Calculated properties

- Si, point defect Pt_i, electrically neutral: HSE06 (partly with r2SCAN force constants) + T-matrix (remark: not checked against measurements; from a small supercell, whose images affect the defect strongly; rough, as an atom is too loosely held to be harmonic) first (lowest) phonon-scattering resonance frequency, from phase shifts, whether sharp or broad 0.34 THz
- zinc-blende BP (F-43m, cubic), point defect Si_i, q = +2: HSE06 (partly with r2SCAN force constants) + T-matrix (remark: not checked against measurements; from a small supercell, whose images affect the defect strongly; the force constants are rough) first (lowest) phonon-scattering resonance frequency, from phase shifts, whether sharp or broad 6.0 THz